Compound	Symmetry	Functional	Net moment [μB per atom]
Li₃Si	#12	PBE	0.0